First-principles data

According to DFT-r2SCAN, wurtz-stannite Li2CdSiS4(110) (top layer Cd, then S) has a vertical relaxation of surface cadmium (negative towards the centre of the slab) of -0.62 Å.

At the DFT-r2SCAN level, triclinic Li6 Nb2 O7(212) (P-1) (top layer Li, then LiNbO) shows a vertical relaxation of surface lithium (negative towards the centre of the slab) of 0.13 Å.

According to r2SCAN+rVV10, orthorhombic Cd3 Se4 Te1 Zn2(010) (Imm2) (top layer Se, then Zn) has a vertical relaxation of surface selenium (negative towards the centre of the slab) of 0.10 Å.

According to DFT-r2SCAN, monoclinic H26 Mg7 Sr6(51-2) (C2/m) (top layer half a plane of H, then H, H, half a plane of H and 2 H) has a vertical relaxation of surface hydrogen (negative towards the centre of the slab) of -0.58 Å.

According to DFT-r2SCAN, tetragonal Al2 Ca1 Zn2(001) (I4/mmm) (top layer half a plane of Ca, then Zn) has a vertical relaxation of surface calcium (negative towards the centre of the slab) of -0.34 Å.

At the DFT-r2SCAN level, monoclinic Mg1 O3 Zn2(010) (Cc) (top layer MgZnO2, then Zn2O2) shows a vertical relaxation of surface magnesium (negative towards the centre of the slab) of -0.12 Å, a vertical relaxation of surface oxygen (negative towards the centre of the slab) of -0.01 Å and a vertical relaxation of surface zinc (negative towards the centre of the slab) of -0.25 Å.

At the DFT-r2SCAN level, tetragonal Nb1 O2(101) (I41/amd) (top layer O, then NbO) shows a vertical relaxation of surface oxygen (negative towards the centre of the slab) of -0.03 Å.

At the DFT-r2SCAN level, trigonal Mn2 O9 Sr3 W1(10-10) (P-3m1) (top layer half a plane of O, then SrMnO, 2 O and SrWO) shows a vertical relaxation of surface oxygen (negative towards the centre of the slab) of -0.21 Å.

According to DFT-r2SCAN, the (010) surface of Y2MgHfO6 (P21/c) (ending in 2 O over YO) has a vertical relaxation of surface oxygen (negative towards the centre of the slab) of -0.27 Å.

According to DFT-r2SCAN, the (31-1) surface of Ca2Ge3O8 (C2/m) (ending in 2 O over Ge) has a vertical relaxation of surface oxygen (negative towards the centre of the slab) of -0.03 Å.

At the DFT-r2SCAN level, the (130) surface of RbEr2Cu3S5 (Cmcm) (ending in Cu over Rb) shows a vertical relaxation of surface copper (negative towards the centre of the slab) of -0.66 Å.

According to DFT-r2SCAN, orthorhombic Ca1 Sn5 Sr2(111) (Cmcm) (top layer Ca, then Sr) has a vertical relaxation of surface calcium (negative towards the centre of the slab) of -0.57 Å.

According to DFT-r2SCAN, the (001) surface of ErPdSn (Pnma) (ending in Er over PdSn) has a vertical relaxation of surface erbium (negative towards the centre of the slab) of -0.43 Å.

According to r2SCAN+rVV10, orthorhombic ordered Hg0.5Cd0.5S(010) (Pna21) (top layer HgCdS2, then HgCdS2) has a vertical relaxation of surface sulfur (negative towards the centre of the slab) of 0.12 Å, a vertical relaxation of surface cadmium (negative towards the centre of the slab) of -0.59 Å and a vertical relaxation of surface mercury (negative towards the centre of the slab) of -0.24 Å.

According to DFT-r2SCAN, trigonal Ba1 Ca2 Mg1 O8 Si2(01-11) (P-3) (top layer half a plane of BaCa2, then O) has a vertical relaxation of surface barium (negative towards the centre of the slab) of -0.29 Å.

According to r2SCAN+rVV10, tetragonal ordered In0.5Al0.5Sb(001) (I-42d) (top layer half a plane of Sb, then InAl) has a vertical relaxation of surface antimony (negative towards the centre of the slab) of 0.07 Å.

According to DFT-r2SCAN, the (111) surface of FeCoGe4 (Cmmm) (ending in 2 Ge over FeCo) has a vertical relaxation of surface germanium (negative towards the centre of the slab) of -0.25 Å.

At the DFT-r2SCAN level, trigonal Ca3 Ga3 Ge3 O14(10-10) (P321) (top layer O, then Ca) shows a vertical relaxation of surface oxygen (negative towards the centre of the slab) of -0.12 Å.

At the r2SCAN+rVV10 level, the (010) surface of CsCuUSe3 (Cmcm) (ending in Cs over 2 Se) shows a vertical relaxation of surface cesium (negative towards the centre of the slab) of -0.35 Å.

According to DFT-r2SCAN, the (100) surface of CeRhSi3 (I4mm) (ending in CeRhSi3 over CeRhSi3) has a vertical relaxation of surface cerium (negative towards the centre of the slab) of -0.13 Å and a vertical relaxation of surface rhodium (negative towards the centre of the slab) of -0.09 Å.

According to DFT-r2SCAN, orthorhombic As4 Sc5 Se1(001) (Immm) (top layer half a plane of ScSe, then As) has a vertical relaxation of surface scandium (negative towards the centre of the slab) of -0.35 Å and a vertical relaxation of surface selenium (negative towards the centre of the slab) of 0.04 Å.

At the DFT-r2SCAN level, tetragonal Au2 Y3(201) (P4/mbm) (top layer Au, then Y) shows a vertical relaxation of surface gold (negative towards the centre of the slab) of -0.24 Å.

According to DFT-r2SCAN, orthorhombic Ru5 Si3(100) (Pbam) (top layer half a plane of Ru, then half a plane of Ru and Si) has a vertical relaxation of surface ruthenium (negative towards the centre of the slab) of -0.25 Å.

According to DFT-r2SCAN, monoclinic La2 O12 S3(20-1) (C2/c) (top layer half a plane of O, then O, La, O, O, S, O, SO2, O, S, O, O, La, O, 2 O and O) has a vertical relaxation of surface oxygen (negative towards the centre of the slab) of 0.09 Å.